Simulation summary

| formula | system | functional | closest strontium–oxygen distance, charge state 0 [Å] | off-center distance of the Sr dopant, charge state 0 [Å] | closest strontium–oxygen distance, charge state -1 [Å] | off-center distance of the Sr dopant, charge state -1 [Å] | closest strontium–oxygen distance, charge state -2 [Å] | off-center distance of the Sr dopant, charge state -2 [Å] |
|---|---|---|---|---|---|---|---|---|
| hafnon (HfSiO₄) | Sr_Hf center | DD-RSH-CAM | 2.25 | 0.20 | 2.26 | 0.09 | 2.31 | 0.00 |